First-principles data

A15 W3Si (elements: metals) was studied in r2SCAN meta-GGA, where its formation energy of the most stable exchange antisite pair equals 2.05 eV.
La2N3H3 (C2/m) was studied in r2SCAN meta-GGA, where its net magnetization equals 0.00 μB per atom.
Fe2GaSb (P-6m2) was studied in r2SCAN meta-GGA, where its net magnetization equals 0.00 μB per atom.
Within r²SCAN+D4, HfPo2 (Immm) is found to have a theoretical density of 11.25 g/cm³, an energy relative to competing phases of 181 meV atom⁻¹ and a DOS(EF) of 0.31 per eV per atom.